DFT results

α-alumina, defect pair of Ca incorporated on the Al sublattice and Hf incorporated on the Al sublattice (Ca_Al–Hf_Al), charge -1, spin 1/2, about C3 symmetry, nucleus: O with 2 Al at 1.81 to 1.82 Å, 1 Hf at 2.13 Å and 1 Ca at 2.29 Å, 2.13 Å from the atom with the most spin, mean of 3 alike | PBEsol on HSE06 geometries | Fermi contact hyperfine coupling a_iso of ¹⁷O -7.56 MHz | axial component of the ¹⁷O hyperfine tensor, (A∥ − A_iso)/2 -2.60 MHz | oxygen-17 quadrupole coupling constant (QCC) -3.15 MHz | ∫(ρ↑ − ρ↓) dV over the atom's Voronoi cell 0.034 electrons
monoclinic HfO2 (P21/c), Nb on Hf's site next to Sc on Hf's site, charge -1, spin 1/2, about C1 symmetry, nucleus: O with 1 Nb at 2.04 Å and 2 Hf at 2.04 to 2.14 Å, 2.04 Å from the atom with the most spin | r2SCAN on HSE06 geometries (remark: in a test radical the isotropic part was over 25% off the all-electron value) | Fermi contact hyperfine coupling a_iso of ¹⁷O -0.53 MHz | axial component of the ¹⁷O hyperfine tensor, (A∥ − A_iso)/2 -3.50 MHz